Computed values

N on O's site in amorphous InGaZnO4 of low density (5.24 g/cm³), at an O site originally bonded to Ga at 1.81 Å, Ga at 1.85 Å, Zn at 2.01 Å / r2SCAN meta-GGA (remark: a learned potential made the glass; not checked against measurements, and a related check on crystals missed; a single hole may be bound too weakly; one site in one model; may include the glass's own relaxation; includes a lasting rearrangement of the glass) / (0/-1) acceptor level below the conduction band: 0.28 eV / (0/-1) acceptor level above the valence band: 1.07 eV